Ti4CN3 (space group R-3m), -1.5% biaxial strain in the (0001) plane by GFN1-xTB (tight binding) -> atomic volume 9.2 Å3/atom
CrPS4, sheet by rSCAN -> largest atomic spin magnetic moment 2.734 μ_B
Sn3PtS7Se (space group R3m, #160) by PBEsol -> Debye temperature Θ_D from the average sound velocity 268.5 K
olivine FePO4 (space group Pnma) by r²SCAN (remark: not the ground state) -> E_f -2.13 eV/atom; vs experiment: formation enthalpy -299.6 kcal/mol (heterosite)
Ca2SbPO6 (space group Fm-3m) by PBE -> E_f -2.00 eV/atom
In3AsSb2 (space group Imm2, #44), +2.25% isotropic strain within the (001) plane by PBEsol -> energy difference ΔE with respect to the unstrained lattice 5.833 meV/atom, half-trace of the in-plane stress tensor (compression negative) 1.266 GPa
spinel CdCr2O4 (space group Fd-3m, #227) by HSEsol -> magnetization M 0.86 μB/atom
La2Rh2Li (space group P4/mbm) by r²SCAN -> E_f -0.56 eV/atom
ordered Ba0.5Sr0.5Sb2O6 (space group P2/m, #10) by PBEsol -> atomic volume 15.1 Å3/atom
Y2Al3BN6 (space group Cm, #8) by r²SCAN -> density ρ 4.080 g/cm3, mean nearest-neighbour distance 1.845 Å, unit-cell edge length a 12.62 Å, unit-cell parameter b 3.249 Å, lattice parameter c 7.208 Å, ∠(a, c) of the conventional cell 103.1 degrees
Na2NiVO4 (space group Imma, #74) by PBE+U -> largest atomic spin magnetic moment 1.760 μ_B
cinnabar-type HgTe, 1 GPa by rev-vdW-DF2 -> lowest Γ-point phonon frequency excluding acoustic modes (imaginary reported as negative) 24.56 1/cm